Calculations on the elementary step Ru(acac)2(CO)2* → Ru(CH3C(O)CHC(CH2)O)(acac)(CO)2* + H* on Ru(0001) with 7.5 O nm⁻² preadsorbed (1.59 nm² cell, acac: acetylacetonate) with r²SCAN+rVV10//rev-vdW-DF2 (remark: the same calculation in rev-vdW-DF2 missed its lab check on clean surfaces' barriers) yield a forward barrier E_a,fwd, referenced to the adsorbed reactant of 0.11 eV and a difference in gas-referenced transition-state energy between the covered and clean surfaces (covered − clean) of 1.08 eV.
Calculations on the surface reaction N2H4(ads) → 2 NH2(ads) on Ir(211) with NH preadsorbed at a coverage of 9.1 nm⁻² (1.09 nm² cell) with RPBE//rev-vdW-DF2 (remark: the barrier may be too high, as the path starts above the reactants' lowest state; the saddle has no imaginary mode on a rigid slab; the layer rearranges into a higher form than its reference, and a lower one may exist; the barrier may be too low, as DFT didn't follow the whole path) yield a forward barrier E_a,fwd, referenced to the adsorbed reactant of 1.14 eV and a difference in gas-referenced transition-state energy between the covered and clean surfaces (covered − clean) of 2.04 eV.
With optB88-vdW//rev-vdW-DF2, we obtain for the surface reaction N2H4(ads) → 2 NH2(ads) on Mo(110) with N(CH3)2 preadsorbed at a coverage of 4.5 nm⁻² (1.12 nm² cell) (remark: the same calculation in rev-vdW-DF2 missed its lab check on clean surfaces' barriers; the layer rearranges into a higher form than its reference, and a lower one may exist; the barrier may be too high, as the path starts above the reactants' lowest state) a forward barrier E_a,fwd, referenced to the adsorbed reactant of 0.86 eV and an activation energy of the reverse reaction from the separately adsorbed products of 3.75 eV.
Calculations on the reaction Mo((CH3)3CN)2(N(CH3)2)2* → Mo((CH3)3CN)2(N(CH3)2)* + N(CH3)2* on Si-terminated tetragonal MoSi2(112) precovered with 1.8 (CH3)3CN per nm² (1.65 nm² cell) with rev-vdW-DF2 (remark: this method missed its lab check on clean surfaces' barriers; the surface itself rearranges; the barrier may be far too high, as the path may not begin at the reactant's lowest pose; the layer rearranges into a higher form than its reference, and a lower one may exist) yield a forward barrier E_a,fwd, referenced to the adsorbed reactant of 0.95 eV.